Crystal  Space group  Case  Method  Defect formation energy [eV]
Cd3Hg2Te5  Cm  neutral Te-on-Hg antisite defect (TeHg) (site 2 of 2), pure-element reservoirs, 30-atom supercell  PET-OMat-S+D3(BJ) (machine-learned potential)  1.45